At the ωB97X-D3(BJ) level, gaseous Sb(OH)2⁻ (singlet, anion of: dihydroxoantimony) shows a ZPE correction of 0.714 eV, a lowest harmonic vibrational wavenumber of 182 1/cm and a harmonic wavenumber of the highest-frequency mode of 3902 1/cm.